Crystal & Symmetry & System & Theory & Remark & Result \\
\hline
CoNi$_2$Si$_6$ & P$\bar{3}$m1 & Au substituting for Co, on 1 of 4 sublattice sites & DFT-LDA & doubtful: it includes the strain energy of another functional's geometry & ΔE$_{sub}$ 3.32 eV \\
Be$_3$ZnSSe$_3$ & R3m & - & MACE-MPA-0+D3(BJ) (machine-learned potential) & - & enthalpy of formation -0.80 eV/atom \\
K$_2$NaScF$_6$ & P4/mmm & - & DFT (PBE) & - & computed energy band gap 5.01 eV \\
NaTmO2 & I41/amd & - & DFT (PBE) & - & magnetic moment 0.50 μ_B/atom \\
osmium & P6$_3$/mmc & substitutional Co impurity, on 1 of 36 sublattice sites & DFT (PBE) & - & density of states N(E) averaged over approximately E$_F$ ± 0.4 eV 0.634 states/eV per atom \\
ordered Zr$_{0.5}$Hf$_{0.5}$O$_2$ & P$\bar{4}$m2 & Sc substituting for Hf, on 1 of 4 sublattice sites & DFT (PBE) & doubtful & total spin moment per cell 0.264 Bohr magnetons; maximum spin magnetic moment on a single atom 0.025 Bohr magnetons \\
HfZrSe2Te2 & Pm & - & PBE+D3(BJ) & - & mean interlayer d-spacing 6.362 Å \\
TiSnS$_4$ & P2/m & freestanding sheet, thickness 1 layer & r2SCAN+rVV10 & - & enthalpy of formation -0.96 eV/atom \\